Calculated properties

Al$_{23}$O$_{7}$ in P3m1 was studied in r2SCAN+rVV10, where its shear modulus equals 70 GPa and its Young's modulus equals 175 GPa.

Within r2SCAN+rVV10, Sc$_{2}$CsAs$_{2}$ in I4/mmm is found to have a shear modulus of 14 GPa and a Young's modulus of 36 GPa.

Ni$_{9}$Li$_{4}$O$_{11}$ in R$\bar{3}$m was studied in r2SCAN+U+rVV10, where its shear modulus equals 88 GPa and its Young's modulus equals 218 GPa.

Within r2SCAN+U, KFeGe3O8 in P-1 is found to have a shear modulus of 18 GPa and a Young's modulus of 47 GPa.